DFT results

Within r²SCAN-L, H$_{6}$S$_{2}$IBr (R3m, No. 160) (remark: doubtful: it includes the strain energy of another functional's geometry) is found to have a formation energy of -0.25 eV/atom.
Pb$_{4}$S$_{2}$SeTe (Cm, No. 8) was studied in MS0 (remark: doubtful), where its electron effective mass equals 0.14 m_e.
Within PBEsol, YSc$_{4}$InN$_{6}$ (Pmmm, No. 47) is found to have a lowest optical phonon at the zone centre (negative if imaginary) of 80.91 cm⁻¹, a mean lattice thermal conductivity at 300 K of 9.402 W/(m K) and a mean lattice thermal conductivity at 300 K with a single isotope of each element of 9.406 W/(m K).
Within r2SCAN, MnP-type tungsten phosphide (uniaxial strain ε = -2% along [100]) is found to have a longest distance from P to its first shell of neighbours of 2.755 Å and a mean transverse strain of 0.564 %.